Calculated properties

Compound; Case; Theory; Remark; Transition-state energy (relative to the separated reactants) [eV]; Activation barrier (from the adsorbed state) [eV]
clean TiN (100) facet; "reaction [C7H8N]* + Ru(EtCp)2 → EtCp* + [C7H8N]Ru(EtCp) (Ru(EtCp)2 = bis(ethylcyclopentadienyl)ruthenium) at a full inhibitor layer of p-toluidine (bound by toluidine → C7H8N* + ½ H2; 5.6 per nm²), 1.78 nm² cell"; optB88-vdW//r2SCAN+rVV10; "not checked against measurements; a surface atom is drawn up, over an unknown barrier; an inhibitor lifts off the surface, over an unknown barrier; from a constrained structure, not a true saddle; its electronic state is in doubt"; 7.80; 8.55